When the reaction Si-O + H2O → Si-OH + H-O of one molecule with one Si-O bond in Si40O70 model of amorphous SiOₓ with x = 1.75 (lowest found in a search over such bonds) is calculated with r2SCAN+rVV10 (remark: this method missed its lab check on reaction energies; the glass is a bond-switching model), the energy of the product minus that of the free molecule plus the empty glass is -0.71 eV.
We ran r2SCAN+rVV10//rev-vdW-DF2 on the splitting of adsorbed MoF6 into adsorbed MoF5 and one F adatom on the Si-terminated (112) face of tetragonal MoSi2 precovered with fluorine at an areal density of 9.7 atoms/nm² (1.24 nm² cell) (remark: this method puts whole depositions too far uphill; the surface itself rearranges; the layer rearranges into a higher form than its reference, and a lower one may exist; an adsorbed state may be short-lived; it may split as it lands; may include a further rebuilding of the surface) and found that its ΔE_rxn (species adsorbed separately) is -0.18 eV.
When the reaction H2O* + O* → 2 OH* on Rh(211) is calculated with rev-vdW-DF2 (remark: not checked against measurements), the ΔE_rxn (species adsorbed separately) is -0.60 eV.
We ran r2SCAN+rVV10//rev-vdW-DF2 on the reaction Ti(N(CH3)2)2(NH3)(Cp)* → Ti(N(CH3)2)2(Cp)* + NH3* on N/Ti-terminated TiN(100) (remark: this method puts whole depositions too far uphill) and found that its ΔE_rxn (species adsorbed separately) is -1.21 eV.
When the reaction BuSH → SBu* + H* (by S-H scission; BuSH = butanethiol) on amorphous MoO3 with 4.1 OH per nm² (a model of molybdenum's native oxide) (1.46 nm² cell) is calculated with r2SCAN+rVV10 (remark: not checked against measurements; one patch of a glass that a learned potential made), the reaction energy to the adsorbed products, relative to the separated reactants is -0.25 eV.
We ran r2SCAN+rVV10 on the reaction O-H* + PCl3 → O-PCl2* + HCl on amorphous Si2N2O with 1.7 NH2, 3.4 OH and 3.4 NH per nm² (1.18 nm² cell) (remark: not checked against measurements; its edge-sharing tetrahedra may be unusually reactive; one patch of a glass that a learned potential made; the slab has a lower form) and found that its reaction energy including product desorption, relative to the separated reactants is -0.37 eV and its reaction energy between isolated reactants and isolated products, surface annealed is -0.48 eV.
We ran HSE06-D3(BJ)//r2SCAN+rVV10 on the reaction N-H* + Ru(PhEt)(Et-chd) → N-Ru(Et-chd)(PhEt·H)* (Ru(PhEt)(Et-chd) = (1-ethyl-1,4-cyclohexadiene)(ethylbenzene)ruthenium) on AlN(0001) with 0.75 ML NH2 + 0.25 ML NH3 on the surface Al atoms (1.00 nm² cell) (remark: not checked against measurements; includes a surface proton's move; the polar slab has an unscreened field) and found that its reaction energy to the adsorbed products, relative to the separated reactants is 0.90 eV.
When SiHCH2CHCH2(a) → CH2CHCH2(a) + SiH(a) at the Si-terminated NiSi2(111) surface is calculated with optB88-vdW//rev-vdW-DF2 (remark: not checked against measurements), the ΔE_rxn (species adsorbed separately) is 0.34 eV.